We ran ωB97X-D3(BJ) on gaseous VCl3(OtBu)⁺ (singlet, cation of: (tert-butoxo)trichlorovanadium) and found that its q_Hirshfeld(V) is 0.50 e, its net charge on each Cl atom from Hirshfeld population analysis is 0.05 e and its total Hirshfeld charge of the OC(CH₃)₃ fragment is 0.34 e.